PET-OMat-S (machine-learned potential) gives Co2Pd2Cu (I4mm) a second-order elastic constant C44 of 95.12 GPa, a polycrystalline Poisson's ratio ν (Hill average) of 0.329, a longitudinal sound velocity v_l (polycrystalline) of 4.995 km s⁻¹, a transverse sound velocity v_t of the polycrystalline aggregate of 2.521 km s⁻¹ and a Debye temperature from elastic constants of 358.8 K.
PET-MAD-S 1.6 (machine-learned potential) gives Mg2Zn3STe4 (R3m, No. 160) a second-order elastic constant C44 of 14.55 GPa, a polycrystalline Poisson's ratio ν (Hill average) of 0.315, a longitudinal sound velocity v_l (polycrystalline) of 3.862 km s⁻¹, a transverse sound velocity v_t of the polycrystalline aggregate of 2.006 km s⁻¹ and a Debye temperature from elastic constants of 218.7 K.
MACE-MPA-0 (machine-learned potential) gives Ti4CoRh (P4/mmm, No. 123) a second-order elastic constant C44 of 54.49 GPa, a polycrystalline Poisson's ratio ν (Hill average) of 0.361, a longitudinal sound velocity v_l (polycrystalline) of 6.173 km s⁻¹, a transverse sound velocity v_t of the polycrystalline aggregate of 2.875 km s⁻¹ and a Debye temperature from elastic constants of 391.9 K.
SevenNet-l3i5 (machine-learned potential) gives Rb2TeO2F4 (I4/m) a second-order elastic constant C44 of 6.27 GPa, a polycrystalline Poisson's ratio ν (Hill average) of 0.251, a longitudinal sound velocity v_l (polycrystalline) of 2.230 km s⁻¹, a transverse sound velocity v_t of the polycrystalline aggregate of 1.286 km s⁻¹ and a Debye temperature from elastic constants of 154.6 K.
SevenNet-0 (machine-learned potential) predicts that PdNi5 (P-62m) has a second-order elastic constant C44 of 60.92 GPa, a polycrystalline Poisson's ratio ν (Hill average) of 0.353, a longitudinal sound velocity v_l (polycrystalline) of 5.587 km s⁻¹, a transverse sound velocity v_t of the polycrystalline aggregate of 2.660 km s⁻¹ and a Debye temperature from elastic constants of 393.4 K.
SevenNet-l3i5 (machine-learned potential) gives Lu2O (P-3m1) a second-order elastic constant C44 of 45.99 GPa, a polycrystalline Poisson's ratio ν (Hill average) of 0.260, a longitudinal sound velocity v_l (polycrystalline) of 3.241 km s⁻¹, a transverse sound velocity v_t of the polycrystalline aggregate of 1.845 km s⁻¹ and a Debye temperature from elastic constants of 237.9 K.
PET-OMat-S (machine-learned potential) predicts that Sc2RuRhCo4C2 (I4/mmm, No. 139) has a second-order elastic constant C44 of 85.87 GPa, a polycrystalline Poisson's ratio ν (Hill average) of 0.293, a longitudinal sound velocity v_l (polycrystalline) of 6.605 km s⁻¹, a transverse sound velocity v_t of the polycrystalline aggregate of 3.571 km s⁻¹ and a Debye temperature from elastic constants of 519.1 K.
MACE-MPA-0 (machine-learned potential) gives VAu2 (P6/mmm, No. 191) (remark: not the ground state) a second-order elastic constant C44 of 8.50 GPa, a polycrystalline Poisson's ratio ν (Hill average) of 0.428, a longitudinal sound velocity v_l (polycrystalline) of 3.195 km s⁻¹, a transverse sound velocity v_t of the polycrystalline aggregate of 1.133 km s⁻¹ and a Debye temperature from elastic constants of 149.5 K.
PET-OMAD-S (machine-learned potential) gives Zr6SiP2 (P-62m, No. 189) a second-order elastic constant C44 of 77.29 GPa, a polycrystalline Poisson's ratio ν (Hill average) of 0.282, a longitudinal sound velocity v_l (polycrystalline) of 5.811 km s⁻¹, a transverse sound velocity v_t of the polycrystalline aggregate of 3.204 km s⁻¹ and a Debye temperature from elastic constants of 402.2 K.
PET-OMat-S (machine-learned potential) predicts that VW3C2N2 (P3m1) has a second-order elastic constant C44 of 228.1 GPa, a polycrystalline Poisson's ratio ν (Hill average) of 0.233, a longitudinal sound velocity v_l (polycrystalline) of 7.010 km s⁻¹, a transverse sound velocity v_t of the polycrystalline aggregate of 4.134 km s⁻¹ and a Debye temperature from elastic constants of 630.6 K.
MACE-MPA-0 (machine-learned potential) gives TaNbV2C3 (R3m, No. 160) a second-order elastic constant C44 of 35.53 GPa, a polycrystalline Poisson's ratio ν (Hill average) of 0.365, a longitudinal sound velocity v_l (polycrystalline) of 6.512 km s⁻¹, a transverse sound velocity v_t of the polycrystalline aggregate of 3.005 km s⁻¹ and a Debye temperature from elastic constants of 449.7 K.
MACE-MPA-0 (machine-learned potential) gives TlPtPO6 (P312, No. 149) a second-order elastic constant C44 of 31.59 GPa, a polycrystalline Poisson's ratio ν (Hill average) of 0.301, a longitudinal sound velocity v_l (polycrystalline) of 4.637 km s⁻¹, a transverse sound velocity v_t of the polycrystalline aggregate of 2.476 km s⁻¹ and a Debye temperature from elastic constants of 362.6 K.
PET-OMat-S (machine-learned potential) predicts that RuCo4NiAl2 (R-3m) has a second-order elastic constant C44 of 48.47 GPa, a polycrystalline Poisson's ratio ν (Hill average) of 0.369, a longitudinal sound velocity v_l (polycrystalline) of 5.711 km s⁻¹, a transverse sound velocity v_t of the polycrystalline aggregate of 2.600 km s⁻¹ and a Debye temperature from elastic constants of 382.4 K.
HSE06 gives BeFe2Si (P4/mmm) (remark: doubtful: it relaxed to a cell whose proportions differ from the given one's by over 8%) a second-order elastic constant C44 of 15.35 GPa and a largest single-site spin moment (m_max) of 2.722 Bohr magnetons.
PET-OMat-S (machine-learned potential) predicts that Lu2GeSe (R-3m, No. 166) (fixed Lu2SiSe cell) has a second-order elastic constant C44 of 60.20 GPa, a polycrystalline Poisson's ratio ν (Hill average) of 0.246, a longitudinal sound velocity v_l (polycrystalline) of 3.794 km s⁻¹, a transverse sound velocity v_t of the polycrystalline aggregate of 2.203 km s⁻¹ and a Debye temperature from elastic constants of 254.8 K.
MACE-MPA-0 (machine-learned potential) predicts that BaSrAg2P2 (P-3m1, No. 164) has a second-order elastic constant C44 of 29.50 GPa, a polycrystalline Poisson's ratio ν (Hill average) of 0.255, a longitudinal sound velocity v_l (polycrystalline) of 4.173 km s⁻¹, a transverse sound velocity v_t of the polycrystalline aggregate of 2.393 km s⁻¹ and a Debye temperature from elastic constants of 270.6 K.